Q: What does hybrid DFT (HSE06) give for Ca6FeN5 (C2)?
A: The theoretical band gap is 1.86 eV.

Q: What does hybrid DFT (HSE06) give for Al4SiCN4 (Cmc21)?
A: The theoretical band gap is 4.59 eV.